{"compound": "MgNiGe2O6(22-1)", "space_group": "C2/c, monoclinic", "method": "r2SCAN meta-GGA", "surface energy γ [J m⁻²]": 1.17}
{"compound": "NbMo6(01-18)", "space_group": "R-3m, rhombohedral", "method": "r2SCAN meta-GGA", "workfunction [eV]": 3.79}
{"compound": "Tl2TiF6", "space_group": "P-3m1, trigonal", "method": "r2SCAN meta-GGA", "formation energy per atom [eV atom⁻¹]": -3.00}
{"compound": "Mn4Co5Ga(01-12)", "space_group": "R-3m, rhombohedral", "method": "r2SCAN meta-GGA", "surface energy γ [J m⁻²]": 2.34}
{"compound": "α-aluminum oxide", "method": "r2SCAN+rVV10", "lattice thermal conductivity along the a axis at room temperature from the Boltzmann transport equation with r2SCAN [W/mK]": 36.69, "lattice thermal cond. κ_latt ∥ b (T = 300 K, r2SCAN, Boltzmann eq.) [W/mK]": 36.69, "phonon thermal conductivity along the c axis at room temperature from r2SCAN Boltzmann transport calculations [W/mK]": 40.30, "phonon mean free path at 50% cumulative lattice thermal conductivity at room temperature (BTE, r2SCAN) [nm]": 52.8, "directionally averaged lattice thermal conductivity κ_l at room temperature for a monoisotopic composition (Peierls–Boltzmann equation, r2SCAN) [W/mK]": 37.95, "τ_4ph⁻¹/τ_tot⁻¹ for heat-carrying modes (r2SCAN-BTE, T = 300 K) [%]": 3.2, "observed": "thermal conductivity 0.3 W/(cm K) (corundum, in the basal plane, 298 K), thermal conductivity 40 W/(m K) (sapphire, single crystal, along c, 298 K)"}
{"compound": "AgFeMo2O8", "space_group": "P2/c, monoclinic", "method": "r2SCAN+U, with HSE06's ε∞", "top of the phonon spectrum at Γ with the LO–TO correction applied [cm⁻¹]": 940, "highest principal index of refraction": 2.45}
{"compound": "Ho2TeSe2", "space_group": "Fddd", "method": "HSE06 hybrid DFT", "remark": "4f levels left out", "calculated bandgap [eV]": 1.46}
{"compound": "Gd2Mo4O15", "space_group": "P-1", "method": "r2SCAN+U", "calculated Kane parameter E_p for the transition across the lowest direct bandgap [eV]": 0.02, "calculated energy of the absorption threshold above the fundamental gap [eV]": 0.11, "birefringence Δn at 589 nm": 0.081, "index of refraction at 589 nm": 2.25}
{"compound": "SrAuSi3", "space_group": "I4mm", "method": "r2SCAN meta-GGA", "K_0 [GPa]": 90}
{"compound": "ScCrC2", "space_group": "Pmmn", "system": "(010) surface", "method": "r2SCAN meta-GGA", "surface energy γ [J m⁻²]": 2.58}
{"compound": "Ti6SnSb", "space_group": "Pm-3", "method": "r2SCAN meta-GGA", "mean atomic volume [Å^3/atom]": 18.1}
{"compound": "Li3RuO4(121)", "space_group": "P2/c, monoclinic", "method": "r2SCAN meta-GGA", "surface energy γ [J m⁻²]": 1.08}
{"compound": "Au2HfAl", "space_group": "Fm-3m, cubic", "method": "r2SCAN meta-GGA", "net spin moment [μ_B/atom]": 0.00}
{"compound": "Hf6ON", "space_group": "R-3, rhombohedral", "method": "optB86b-vdW", "theoretical density [g/cm^3]": 13.39, "signed distance to the hull of all other phases (positive above) [meV per atom]": -1, "D(E_F) [per eV per atom]": 0.46}
{"compound": "Ti6ON", "space_group": "P-31c", "method": "r2SCAN meta-GGA", "λ⟨ω²⟩ (r2SCAN) [meV²]": 311, "r2SCAN logarithmically averaged phonon energy ħω_log [meV]": 29.3}
{"compound": "Mn2SnS4", "space_group": "Pnma", "method": "HSE06 hybrid DFT", "calculated direct gap E_g^dir [eV]": 2.10, "bandgap calculated with spin–orbit coupling (SOC) [eV]": 2.03}
{"compound": "Y3Cu2In3", "space_group": "P-62m, hexagonal", "method": "r2SCAN+rVV10", "spectral width of the hyperbolic region [eV]": 0.00, "chroma √(a*² + b*²)": 8, "lightness L*": 76, "color coordinate a*": 6, "CIELAB yellow-blue coordinate b*": 4, "minimum plasma frequency over polarization directions [eV]": 3.20}
{"compound": "Li2MgTiO4", "space_group": "I-4m2, tetragonal", "method": "r2SCAN meta-GGA", "theoretical density [g/cm^3]": 3.51, "signed distance to the hull of all other phases (positive above) [meV per atom]": 28, "cohesive energy per atom [eV atom⁻¹]": 5.48}
{"compound": "BiMg2O2(PO4)", "space_group": "Pnma", "method": "HSE06 hybrid DFT", "calculated direct gap E_g^dir [eV]": 5.08}
{"compound": "Ni6GaAs", "space_group": "Fm-3m, cubic", "method": "r2SCAN meta-GGA", "shear modulus G [GPa]": 88, "E [GPa]": 231}
{"compound": "Ca3FeMoO7", "space_group": "Cm, monoclinic", "method": "Meep, on r2SCAN+U with the gap of HSE06", "wire-grid polarizer extinction ratio at 248 nm [dB]": 22.8, "transmission of the wire grid at 248 nm [%]": 48}
{"compound": "ErZn2", "space_group": "Imma, orthorhombic", "method": "r2SCAN meta-GGA", "shear modulus G [GPa]": 49, "E [GPa]": 121}
{"compound": "YIr3P", "space_group": "I4mm, tetragonal", "method": "r2SCAN meta-GGA", "r2SCAN electron-phonon resistivity at room temperature in the lowest-resistivity direction [uOhm cm]": 27.54, "resistivity ratio of the least conductive to the most conductive direction at the r2SCAN level": 1.97, "electrical resistivity due to phonon scattering at 77 K, calculated with Ziman's formula and the r2SCAN functional [uOhm cm]": 5.80, "temperature coefficient of the phonon-limited resistivity at room temperature in r2SCAN [% per K]": 0.360, "r2SCAN Drude scattering time τ at room temperature [fs]": 11.9, "r2SCAN plasma frequency [eV]": 3.53}
{"compound": "ZrSnO4", "space_group": "P2/c", "system": "temperature: 300, grain: 20", "method": "r2SCAN meta-GGA", "κ_L along the highest-κ direction at room temperature (r2SCAN, BTE) [W/mK]": 14.43, "directionally averaged lattice thermal conductivity κ_l at room temperature for a monoisotopic composition (Peierls–Boltzmann equation, r2SCAN) [W/mK]": 12.97, "τ_4ph⁻¹/τ_tot⁻¹ for heat-carrying modes (r2SCAN-BTE, T = 300 K) [%]": 2.7, "phonon mean free path at 50% cumulative lattice thermal conductivity at room temperature (BTE, r2SCAN) [nm]": 50.0, "lattice thermal conductivity along the a axis at room temperature from the Boltzmann transport equation with r2SCAN [W/mK]": 14.30, "lattice thermal cond. κ_latt ∥ b (T = 300 K, r2SCAN, Boltzmann eq.) [W/mK]": 10.26}
{"compound": "Sc2TeS2", "space_group": "Immm, orthorhombic", "method": "r2SCAN meta-GGA", "κ_L along the highest-κ direction at room temperature (r2SCAN, BTE) [W/mK]": 7.56}
{"compound": "Cr3Rh7(010)", "space_group": "C2/m, monoclinic", "method": "r2SCAN meta-GGA", "workfunction [eV]": 4.69}
{"compound": "Zn4Ge2O7(O3)", "space_group": "Imm2", "method": "r2SCAN meta-GGA", "mean atomic volume [Å^3/atom]": 14.4}
{"compound": "CuCrTeO6", "space_group": "P42nm", "system": "temperature: 300", "method": "HSE06 hybrid DFT", "τ_4ph⁻¹/τ_tot⁻¹ for heat-carrying phonons at room temperature (HSE06, Boltzmann equation) [%]": 4.9, "cutoff MFP giving half of the total lattice thermal conductivity at room temperature by the BTE with the HSE06 hybrid functional [nm]": 88.5}
{"compound": "Rb2N2Cl", "space_group": "C2/m, monoclinic", "method": "vdW-DF3-opt2", "formation energy per atom [eV atom⁻¹]": -0.99}
{"compound": "BiPt2Te3", "space_group": "P-3m1, trigonal", "method": "r2SCAN+rVV10", "formation energy per atom [eV atom⁻¹]": -0.39}
{"compound": "Au2Cd3In(110)", "space_group": "Pmc21, orthorhombic", "method": "r2SCAN meta-GGA", "surface energy γ [J m⁻²]": 0.66}
{"compound": "Mn3Fe3Ga2", "space_group": "Pmmm, orthorhombic", "method": "r2SCAN+DMFT at 600 K with a fixed double counting, paramagnetic, with an assumed rate for phonons", "DMFT resistivity in the paramagnetic state at 600 K [uOhm cm]": 142, "S(600 K) from paramagnetic DMFT [μV K⁻¹]": 0.0}